{"compound": "SrBiCuS3", "space_group": "Cmcm", "method": "DD-RSH-CAM", "calculated bandgap [eV]": 2.4}
{"compound": "Zr3CoGe2", "space_group": "Pnma", "system": "(100)-oriented surface, film thickness 10.6 Å", "method": "DFT (LDA)", "calculated bandgap [eV]": 0.0}
{"compound": "SrCdAsI", "space_group": "R-3m", "system": "sheet, 1 layer", "method": "r²SCAN+D3(BJ)", "calculated bandgap [eV]": 1.1}
{"compound": "Ga3BN3P", "space_group": "P3m1", "method": "HISS", "calculated bandgap [eV]": 2.0}
{"compound": "Hg4S3Se", "space_group": "Pm", "method": "DFT-HSE06", "calculated bandgap [eV]": 0.3}
{"compound": "Ra2PbTeO6", "space_group": "Fm-3m", "system": "(110)-oriented surface, film thickness 6.2 Å", "method": "DFT-r2SCAN", "calculated bandgap [eV]": 2.9}
{"compound": "Zr3MnAl3Si2", "space_group": "P-62m", "system": "(10-10)-oriented surface, film thickness 11.4 Å", "method": "DFT-HSE06", "calculated bandgap [eV]": 0.0}
{"compound": "Ni5S8", "space_group": "C2/m", "method": "DFT-HSE06", "calculated bandgap [eV]": 0.0}